Computed values

hafnium titanate [C2/m], (100)-oriented surface, 18.3-Å-thick slab
functional: PBE+U
remark: doubtful: it includes the strain energy of another functional's geometry
surface formation energy: 1.56 J/m2